Calculations on tetragonal MgTiPdIn (P4mm) with DFT-r2SCAN yield a lattice constant a of 3.094 Å and a length of lattice vector c of 7.578 Å. Calculations on tetragonal TaWMo₂ (P4/mmm) with DFT-r2SCAN yield a lattice constant a of 3.186 Å, a length of lattice vector c of 6.382 Å, a volumetric mass density of 14.27 g/cm³, a mean nearest-neighbour distance of 2.751 Å and a shortest interatomic distance of 2.742 Å.